Sr2ScNpO6 (P21/c) by r2SCAN+U => average Bader volume of Sr 16.6 Å3, average Bader volume of Sc 8.4 Å3, average Bader volume of Np 14.6 Å3, average Bader volume of O 14.4 Å3
Ti5VC3 (Cmmm) by DFT-r2SCAN => average Bader volume of Ti 11.5 Å3, average Bader volume of V 13.5 Å3, average Bader volume of C 14.5 Å3
KLiUS3 (Cmcm) by DFT-r2SCAN => average Bader volume of K 22.2 Å3, average Bader volume of Li 3.3 Å3, average Bader volume of U 19.9 Å3, average Bader volume of S 34.4 Å3
ZnCm2TiO6 (P21/c) by DFT-r2SCAN => average Bader volume of Zn 8.4 Å3, ⟨V_Bader⟩(Cm) 16.3 Å3, average Bader volume of Ti 6.7 Å3, average Bader volume of O 12.0 Å3
Y3MgCuAu2In2 (Amm2) by DFT-r2SCAN => average Bader volume of Y 16.3 Å3, average Bader volume of Mg 7.6 Å3, average Bader volume of Cu 24.2 Å3, average Bader volume of Au 33.2 Å3, average Bader volume of In 25.8 Å3
Sc3Ni (Immm) by DFT-r2SCAN => average Bader volume of Sc 15.4 Å3, average Bader volume of Ni 29.5 Å3
CsNaBa2Cl6 (R3) by r2SCAN+rVV10 => average Bader volume of Cs 39.4 Å3, average Bader volume of Na 10.1 Å3, average Bader volume of Ba 28.0 Å3, average Bader volume of Cl 39.1 Å3
C8H6O5Pb (P21/c) by r2SCAN+rVV10 => average Bader volume of Pb 22.3 Å3, average Bader volume of H 4.6 Å3, average Bader volume of C 9.1 Å3, average Bader volume of O 15.9 Å3